Task: estimate the GW (G0W0@PBE) result for Mg3PAs [Cmme].
Answer: calculated Eg (direct) 1.188 eV

Q: What does MACE-MPA-0 (machine-learned potential) give for Nb3Cr2N5 [C2/m] (+2.4% biaxial strain in the (100) plane)?
A: The ΔE vs. the undeformed cell is 11.00 meV/atom and the mean in-plane stress σ∥ (positive = tensile) is 6.877 GPa.

Q: What does rigid-ion Morse (force field) give for Sn3GeO8 [Cmmm]?
A: The mean atomic volume is 11.3 Å3/atom.

Q: What does GGA-PBEsol give for In6PN5 [P31m]?
A: The lowest optical phonon frequency at Γ (imaginary shown as negative) is 74.39 cm^-1.

Q: What does GGA-PBE give for tetragonal Zn2SnS3 [No. 139]?
A: The formation energy per atom is -0.38 eV/atom.

Task: estimate the r²SCAN result for hexagonal ordered Sn0.75Si0.25 [No. 186].
Answer: lowest optical phonon frequency at Γ (imaginary shown as negative) 31.06 cm^-1

Task: estimate the r²SCAN result for A15 AuTi3.
Answer: lattice constant a 5.090 Å, volumetric mass density 8.579 g/cm3 and ⟨dNN⟩ 2.620 Å
Experiment gives AuTi3 (Pm-3n) a = 5.094 Å (A15).

Q: What does GGA-PBE give for Cs3TiF7 [P4/mbm] (+1.2% biaxial strain in the (001) plane)?
A: The strain perpendicular to the (001) plane is -1.016 %.

Task: estimate the GGA-PBEsol result for MnFe2Ni3 [Pmmm].
Answer: longest Mn bond length in the first coordination shell 2.479 Å

Task: estimate the LDA result for tetragonal In4P2AsSb [No. 111].
Answer: formation energy per atom -0.16 eV/atom

Q: What does r2SCAN+rVV10 give for monoclinic VScAs2Cl2 [No. 6] (remark: doubtful)?
A: The mh* (harmonic average over directions) is 1.306 m_e.

Task: estimate the GGA-PBEsol result for hexagonal ordered K0.5Li0.5Te [No. 194] (P = 1.5 GPa).
Answer: mean atomic volume 31.6 Å3/atom